Computed values

Task: estimate the DFT (r2SCAN) result for CsLiZrF6 (space group P312, trigonal).
Answer: lattice constant a 5.451 Å, lattice constant c 6.517 Å, density 3.417 g/cm³ and mean distance to the nearest neighbour 2.130 Å

Q: What does hybrid DFT (HSE06) give for Pb4MgS3Se2 (space group I4mm, tetragonal)?
A: The lattice constant a is 4.212 Å, the lattice constant c is 29.72 Å, the density is 6.975 g/cm³ and the mean distance to the nearest neighbour is 2.754 Å.